Crystal & Space group & Method & Result \\
\hline
Ir6ZnGa4Al & No. 99 & r²SCAN & D_calc 15.40 g/cc; E_hull (compound itself excluded from the hull) 13 meV per atom; cohesive energy per atom 5.47 eV atom⁻¹; Fermi-level density of states 0.16 per eV per atom \\
Sr5Cu12HgSi6Se24 & C2 & r²SCAN & D_calc 5.03 g/cc; E_hull (compound itself excluded from the hull) 49 meV per atom; cohesive energy per atom 3.77 eV atom⁻¹; Fermi-level density of states 0.19 per eV per atom \\
Co3Ni & No. 51 & r²SCAN & D_calc 9.21 g/cc; E_hull (compound itself excluded from the hull) 22 meV per atom; cohesive energy per atom 4.71 eV atom⁻¹; Fermi-level density of states 0.70 per eV per atom \\
In6As2Se5S & No. 6 & r2SCAN+rVV10 & D_calc 5.43 g/cc; E_hull (compound itself excluded from the hull) 50 meV per atom; cohesive energy per atom 3.30 eV atom⁻¹; Fermi-level density of states 0.03 per eV per atom \\
Rb5Gd2Sc3O10 & No. 12 & r2SCAN+rVV10 & D_calc 5.50 g/cc; E_hull (compound itself excluded from the hull) 23 meV per atom; cohesive energy per atom 5.65 eV atom⁻¹ \\
Co3Ni4Ga5 & P3m1 & r²SCAN & D_calc 9.07 g/cc; cohesive energy per atom 4.15 eV atom⁻¹; Fermi-level density of states 0.515 per eV per atom \\
ordered Hf0.875Ti0.125O2 & No. 2 & r²SCAN & D_calc 9.49 g/cc; E_hull (compound itself excluded from the hull) 16 meV per atom; cohesive energy per atom 7.67 eV atom⁻¹ \\
CsTa6Si6N15F & No. 174 & r²SCAN & D_calc 7.15 g/cc; E_hull (compound itself excluded from the hull) 93 meV per atom; cohesive energy per atom 6.46 eV atom⁻¹; Fermi-level density of states 0.23 per eV per atom \\